Simulation summary

| Formula | Symmetry | Case | Method | Remark | Result |
|---|---|---|---|---|---|
| WTaS₄ | No. 187 | - | DFT (r2SCAN) | - | reflectivity difference ΔR between polarisations at λ = 633 nm 12 points |
| (021)-oriented N₂S₃O surface | No. 9 | - | r2SCAN+rVV10 | - | γ_surf 0.19 J/m^2 |
| pyrochlore Sn₂Tb₂O₇ | - | - | r2SCANh | 4f levels left out | theoretical smallest direct gap 4.53 eV |
| Ca3N2 | P-3m1 | (0001) surface | DFT (r2SCAN) | - | ionization potential 2.26 eV |
| Sr₃P₁₄ | No. 14 | - | hybrid DFT (HSE06) | - | theoretical energy band gap 2.54 eV |
| (0001)-oriented Hf₂Sc₃Sb₃ surface | No. 193 | - | r2SCAN+rVV10 | - | γ_surf 1.51 J/m^2 |
| V3Sn | Cmcm | - | DFT (PBEsol) | - | ρ_calc 7.53 g/cm³; formation energy ΔEcp relative to the most competing phases 43 meV per atom; density of states at the Fermi level 0.92 per eV per atom |
| RhFeCa₃O₆ | No. 167 | - | hybrid DFT (HSE06) | - | theoretical smallest direct gap 2.81 eV; theoretical Eg (with SOC) 2.79 eV |